DFT results

an O vacancy with added 2 H near the interface of amorphous Al2O3 on amorphous InGaZn4O7, 1.9 Å into the amorphous Al2O3 from interface 1 | DFT-HSE06 (remark: one site in one model; one charge is only metastable; this method missed its lab check) | +2/0 CTL referenced to the VBM of amorphous InGaZn$_4$O$_7$: 3.34 eV
N on O's site near the interface of amorphous HfO2 on amorphous InGaZn4O7, 2.7 Å into the amorphous InGaZn4O7 from interface 1 | TASK (remark: one site in one model; a metastable level in HSE06; includes a wider rearrangement of the stack; the same calculation in HSE06 missed its lab check) | +2/+1 CTL referenced to the VBM of amorphous InGaZn$_4$O$_7$: 1.12 eV